* Ag3Ru4 (space group R-3m), -1% biaxial strain in the (0001) plane: r2SCAN meta-GGA average DOS within approximately ±0.2 eV of the Fermi level 0.948 states/eV per atom, energy relative to the unstrained structure 4.556 meV atom⁻¹, mean in-plane stress (negative in compression) -4.755 GPa